- monoclinic La<sub>3</sub>Ag<sub>2</sub>In<sub>2</sub> (C2/m, #12): DFT (r2SCAN) ε<sub>1</sub> at 633 nm -5.0, imaginary part of the relative permittivity at 633 nm 15
- orthorhombic Sr<sub>6</sub>In<sub>5</sub>Sn (Cmmm, #65): DFT (r2SCAN) ε<sub>1</sub> at 633 nm -8.4, imaginary part of the relative permittivity at 633 nm 9.9
- Ti3AuC (P21/m): DFT (r2SCAN) ε<sub>1</sub> at 633 nm 3.2, imaginary part of the relative permittivity at 633 nm 19
- tetragonal Ti<sub>2</sub>Ru<sub>3</sub>Sn (P4/mmm, #123): DFT (r2SCAN) ε<sub>1</sub> at 633 nm 18, imaginary part of the relative permittivity at 633 nm 29